Within PET-MAD-S 1.6 (machine-learned potential), Ca2Cu2PAs (P-6m2) is found to have an E<sub>form</sub> of -1.0 eV atom⁻¹. Within r²SCAN+D3(BJ), cubic TiCu<sub>5</sub> (F-43m, no. 216) (+1% uniaxial deformation along [110]) is found to have a cell volume per atom of 12 Å^3/atom. Within GGA-PBEsol, cubic CdScPdNi (F-43m, no. 216) is found to have a compression modulus of 130 GPa. Nb3MoN3 (Immm) was studied in HSE, where its mean density of states in a window of roughly ±0.2 eV centred on E<sub>F</sub> equals 0.263 states/eV per atom. Within GGA-PBEsol, trigonal Pb<sub>7</sub>Bi<sub>2</sub> (P-31m, no. 162) ((0001) in-plane biaxial strain of -1.6%) (remark: doubtful: the k-mesh, or the interpolation on it, may be too coarse) is found to have a mean density of states in a window of roughly ±0.2 eV centred on E<sub>F</sub> of 0.638 states/eV per atom, a strain energy per atom of 3.945 meV/atom and a ⟨σ<sub>∥</sub>⟩ (tension positive) of -1.198 GPa. Within SevenNet-0 (machine-learned potential), tetragonal MnPt<sub>3</sub> (P4/mmm, no. 123) ((001) in-plane biaxial strain of +0.8%) is found to have a strain energy per atom of 1.439 meV/atom and a ⟨σ<sub>∥</sub>⟩ (tension positive) of 2.001 GPa. Within PET-MAD-S 1.6 (machine-learned potential), In4SnSe4 (Pa-3) is found to have a cell volume per atom of 30 Å^3/atom. Within r²SCAN+D3(BJ), beta-As<sub>2</sub>Te<sub>3</sub> (R-3m, no. 166) (+1.6% uniaxial deformation along [0001]) is found to have a computed energy gap of 0.3 eV. In experiments on unstrained As2Te3 (amorphous), the optical gap is 0.83 eV (300 K, liquid quenched). Within r²SCAN, TaWSi2 (R-3m) is found to have an E<sub>form</sub> of 0.3 eV atom⁻¹. Within HSE, orthorhombic Pt<sub>7</sub>Ni<sub>5</sub> (Pmm2, no. 25) ((010) in-plane biaxial strain of -2%) is found to have a computed energy gap of 0.0 eV. triclinic C<sub>14</sub>H<sub>12</sub>O<sub>8</sub>S<sub>4</sub> (P-1, no. 2) (at 1.5 GPa) was studied in r²SCAN+D3(BJ) (remark: doubtful), where its m<sub>e</sub>* equals 3.24 m0. CsAuF6 (R-3) was studied in r²SCAN+rVV10+SOC (remark: doubtful: this method may have relaxed the cell to another structure than the given one), where its cell volume per atom equals 18 Å^3/atom.